{"compound": "Co", "space_group": "Fm-3m, #225", "system": "free-standing (110) nanofilm (thickness 0.73 nm), decomposed using atomic-sphere projections, conduction along [1-10] at 300 K, film of 6 atomic planes", "method": "PBEsol", "fraction of the ballistic conductance carried by layer 1 from the top [%]": 16.9, "fraction of the ballistic conductance carried by layer 2 from the top [%]": 16.2, "fraction of the ballistic conductance carried by layer 3 from the top [%]": 16.9}
{"compound": "gadolinium-doped GaN, hexagonal BN-like polymorph with planarity enforced, 8.33% cation-site doping", "system": "wz (0001) in-plane lattice, ε_∥ = -1%, 1 SQS, Ga44Gd4N48", "method": "r2SCAN+rVV10", "Bader charge of Ga (average) [e]": 1.67, "Bader charge of Gd (average) [e]": 1.92, "Bader charge of N (average) [e]": -1.69}
{"compound": "the aqueous cleavage of the In-O bond of In(OH)2(H2O)-OGa(OH)2(H2O) (a cluster model of an oxide of In, Ga, Zn or Sn, such as IGZO or ITO) by HF2⁻", "system": "3 further explicit waters, etchant at 1 mol/L, a path on which the metal first binds the new group", "method": "ωB97M-V/SMD//B3LYP-D4", "remark": "this method missed its lab check; the metal has fewer neighbors than in many solids, so may react far more easily than its film; the metal may hold too few waters; ωB97M-V's barriers on metals are below measured ones; forms with a further bridge, which can be much lower, were left out", "gas-phase electronic energy component of the Gibbs free energy of activation at 25 °C [kJ mol⁻¹]": 24.0, "solvation contribution to the Gibbs free energy of activation (implicit solvent, 25 °C) [kJ mol⁻¹]": 15.9, "ΔZPE term of the free-energy barrier ΔG‡ at 25 °C [kJ mol⁻¹]": 1.3, "thermal enthalpy contribution to the Gibbs free energy of activation at 25 °C [kJ mol⁻¹]": -3.3, "−TΔS contribution to ΔG‡ at 25 °C [kJ mol⁻¹]": 6.1}
{"compound": "dissociation of CNH2* into CNH* and H* on the Si-terminated TiSi(210) surface (lattice parameters b < c < a)", "method": "optB88-vdW//rev-vdW-DF2", "remark": "the same calculation in rev-vdW-DF2 missed its lab check", "activation energy from the adsorbed reactant [eV]": 1.16}
{"compound": "H/Si(111) at a coverage of one H on every top-layer Si atom", "system": "etch step (*Si)Si(OH)3 + H2O(g) → *SiH + Si(OH)4(g) (H2O breaking the last Si-Si back bond; once the site has reacted with 2 H2O), lateral cell size: 1.15 nm²", "method": "HSE06-D3(BJ)//r2SCAN+rVV10", "remark": "its k-points omit Γ, so the gap may be too wide", "computed gap between the highest occupied and lowest unoccupied levels of the thin slab before reaction, including surface states [eV]": 1.93, "E_HOMO (slab, before reaction, vs. vacuum) [eV]": -5.13, "slab conduction band minimum (CBM) including surface states, relative to vacuum, before reaction [eV]": -3.20}
{"compound": "a-InGaZnO4 at a low density of 5.24 g/cm³", "system": "O atom (bonded to 1 In, 1 Ga and 1 Zn at 1.85 to 2.21 Å), quenched structure 6, no defects", "method": "HSE06 on r2SCAN geometries", "remark": "such values missed their lab check; a learned potential made the glass", "C_Q (e²qQ/h) of ¹⁷O [MHz]": 5.07}
{"compound": "surface reaction CH2CH_ads → C2H2_ads + H_ads on single-crystal Mo(321)", "method": "harmonic transition-state theory on r2SCAN+rVV10//rev-vdW-DF2", "remark": "the same calculation in rev-vdW-DF2 missed its lab check on barriers", "decadic logarithm of the forward rate coefficient in s⁻¹ at 200 °C": 11.0, "decadic logarithm of the forward rate coefficient in s⁻¹ at 300 °C": 11.4, "decadic logarithm of the forward rate coefficient in s⁻¹ at 400 °C": 11.7, "log10 of the reverse rate coefficient in s⁻¹ per surface site at 300 °C, for unit coverages of the reacting species": 1.6}
{"compound": "LaAg2In", "space_group": "Fm-3m", "system": "r2SCAN structure", "method": "LAK", "remark": "the lattice has imaginary phonons at 295 K in one or more functionals", "ρλ at constant λ [×10⁻¹⁶ Ω m²]": 20.6}
{"compound": "zinc-blende SiC", "system": "P_i center, defect charge +5, concentration 1e20 cm⁻³, carrier-phonon scattering not included", "method": "HSE06 (partly with r2SCAN force constants) + T-matrix and Boltzmann transport", "remark": "the same calculation in r2SCAN missed its lab check on dopants that give free carriers; the defect's scattering is probably a little low", "average rate of phonon scattering by defects at 2 THz from bond-stiffness changes alone [ns⁻¹]": 0.12, "average rate of phonon scattering by defects at 3 THz from bond-stiffness changes alone [ns⁻¹]": 0.74, "average rate of phonon scattering by defects at 4 THz from bond-stiffness changes alone [ns⁻¹]": 2.8, "average rate of phonon scattering by defects at 6 THz from bond-stiffness changes alone [ns⁻¹]": 24, "average rate of phonon scattering by defects at 8 THz from bond-stiffness changes alone [ns⁻¹]": 170, "average rate of phonon scattering by defects at 12 THz from bond-stiffness changes alone [ns⁻¹]": 250}
{"compound": "α-quartz SiO2", "space_group": "P3221, #154", "system": "Al_Si-V_O, charge -1, atom: Si with 3 O at 1.66 to 1.67 Å and 1 Al at 2.51 Å, 1.4 Å from the defect", "method": "HSE06 ΔSCF on r2SCAN geometries", "remark": "such values missed their lab check; the frozen core may make Si's shifts 10 to 20% too large", "Si 2p BE shift vs. pristine crystal [eV]": -2.25}
{"compound": "free-standing porous h-BN monolayer (one six-atom ring missing, 6 edge atoms capped with one H each) interacting with a single O2 molecule", "method": "HSE06-D3(BJ) on r2SCAN+rVV10 geometries", "remark": "r2SCAN+rVV10 missed its lab check on the few such cases measured; the molecule can also react with the sheet; partly strain, at r2SCAN+rVV10's lattice constant", "relative energy of the membrane-crossing TS (free gas + sheet = 0) [eV]": 1.27, "penetration barrier relative to the physisorption minimum [eV]": 1.35}
{"compound": "reaction H2* → 2 H* on Al-terminated RuAl(100) precovered with 7.4 Al per nm²", "system": "periodic surface cell of 1.07 square nanometres", "method": "harmonic transition-state theory on r2SCAN+rVV10//rev-vdW-DF2", "remark": "the same calculation in rev-vdW-DF2 missed its lab check on clean surfaces' barriers", "log10 of the reverse rate coefficient in s⁻¹ per surface site at 300 °C, for unit coverages of the reacting species": 7.5, "common logarithm of the reaction probability per molecule striking the surface from the gas at 300 °C": -7.3}
{"compound": "[Cu(C6H5N3)(H2O)2]⁺ dissolved in water", "system": "distorted T-shaped, singlet, ligand bound by 1 ring N, protonated at ring N; ligand, in any protonation state: benzotriazole", "method": "ωB97M-V/SMD//B3LYP-D4 with no outer waters", "intrinsic atomic orbital (IAO) charge of the Cu atom [e]": 0.74, "intrinsic atomic orbital charge on the benzotriazole ligand [e]": 0.13, "average IAO charge per water ligand [e]": 0.07, "partial charge on the most positive H atom from intrinsic atomic orbital analysis [e]": 0.441}
{"compound": "interstitial O in amorphous In-Ga oxide (In:Ga = 3:1)", "system": "at a site where it rests at charge 0 as a peroxide ion, with O bonded to In at 2.18 Å, In at 2.20 Å, In at 2.37 Å, and O bonded to Ga at 2.14 Å, In at 2.19 Å, Fermi level at the conduction band minimum, against ½O2", "method": "r²SCAN", "remark": "a learned potential made the glass; not checked against measurements, and a related check on crystals missed; one site in one model", "formation energy in charge state 0 [eV]": 0.91, "formation energy in charge state -2 [eV]": 0.14}
{"compound": "elementary step c-(CCCHCHCH)* → CHCHCHCC* on the silicon-terminated PtSi(011) surface (cell with b < a < c)", "method": "harmonic transition-state theory on r2SCAN+rVV10//rev-vdW-DF2", "remark": "the same calculation in rev-vdW-DF2 missed its lab check on barriers; the surface itself rearranges", "log₁₀ of the backward rate constant k_b (s⁻¹) at 300 °C": -1.8}
{"compound": "pristine anatase TiO2(101)", "system": "ordered monolayer of the amine C12H27N (R-NH2 → RNH2*, R = dodecyl), coverage 2.58 molecules nm⁻², 1 per surface cell", "method": "optB88-vdW on rev-vdW-DF2 geometries", "remark": "not checked against measurements", "SAM formation energy per molecule vs the unfunctionalized surface and gas-phase precursor (negative if exothermic) [eV]": -2.63}